Simulation summary

ZrAl₂BaO₆ in P2₁/m, monoclinic / PBEsol / E_form: -2.94 eV atom⁻¹
SnGeSi2O8 in Cmm2 / PBEsol / E_form: -2.22 eV atom⁻¹
Ge₃S₂Se in P-3m1, trigonal / r2SCAN / E_form: -0.14 eV atom⁻¹
AlGaW₆ in Pm-3, cubic / PET-OMat-S (machine-learned potential) / E_form: 0.05 eV atom⁻¹